Calculated properties

When tetragonal Zr2Ni2AlBi [I-42d] is calculated with r2SCAN meta-GGA, the rms displacement along one axis at 298 K (Zr) is 0.066 Å, the rms displacement along one axis at 298 K (Ni) is 0.070 Å, the rms displacement along one axis at 298 K (Al) is 0.074 Å and the rms displacement along one axis at 298 K (Bi) is 0.065 Å.